Calculated properties

Y2PdGe in P21/m, no. 11, (001) surface, 14.5 Å thick
functional: DFT-HSE06
theoretical bandgap energy: 0.00 eV

Ba2PtCuZn6 in R-3m
functional: HSE12s
theoretical bandgap energy: 0.00 eV

WMoS3Se in Pmn21, no. 31, nanosheet, 1-layer slab
functional: r²SCAN+D3(BJ)
theoretical bandgap energy: 1.82 eV

WMoSSe3 in P21/m, no. 11, nanosheet, 2 layers thick
functional: r²SCAN+D3(BJ)
theoretical bandgap energy: 1.30 eV